Calculated properties

Compound; Space group; Case; Theory; Remark; Result
NbSi2; P6222; off-center N on Si's site; r²SCAN + defect scattering theory; not checked against measurements; "direction-averaged residual resistivity per atomic percent in the dilute limit 73.6 μΩ cm per at.%; a-axis residual resistivity per atomic percent in the dilute limit 76.8 μΩ cm per at.%; Δρ0,c per at.% in the dilute limit 67.3 μΩ cm per at.%"
Al3Lu; No. 221; C_i-V_Lu associate; PBEsol + defect scattering theory; not checked against measurements; dρ_0/dc (c → 0) 21.0 μΩ cm per at.%
Al3Y; No. 194; N_i-V_Y associate, in a hole beside the vacant site; r²SCAN + defect scattering theory; not checked against measurements; "direction-averaged residual resistivity per atomic percent in the dilute limit 65.7 μΩ cm per at.%; a-axis residual resistivity per atomic percent in the dilute limit 86.5 μΩ cm per at.%; Δρ0,c per at.% in the dilute limit 24.0 μΩ cm per at.%"
Zr3Al; No. 221; O_i-V_Zr associate; LAK + defect scattering theory; not checked against measurements; dρ_0/dc (c → 0) 47.2 μΩ cm per at.%
Al2Ti; No. 65; N_i-V_Ti associate, with the a axis shorter than b; PBEsol + defect scattering theory; not checked against measurements; direction-averaged residual resistivity per atomic percent in the dilute limit 57.1 μΩ cm per at.%
Al2Sc; No. 227; C_i-V_Sc associate, in a hole beside the vacant site; PBEsol + defect scattering theory; not checked against measurements; dρ_0/dc (c → 0) 40.3 μΩ cm per at.%
Al5Mo; No. 167; O_i-V_Mo associate; r²SCAN + defect scattering theory; not checked against measurements; "direction-averaged residual resistivity per atomic percent in the dilute limit 104 μΩ cm per at.%; a-axis residual resistivity per atomic percent in the dilute limit 113 μΩ cm per at.%; Δρ0,c per at.% in the dilute limit 87.0 μΩ cm per at.%"
zirconium trialuminide; No. 139; O_i-V_Al associate, vacancy on the 4d Al site, D023 structure; PBEsol + defect scattering theory; not checked against measurements; direction-averaged residual resistivity per atomic percent in the dilute limit 31.5 μΩ cm per at.%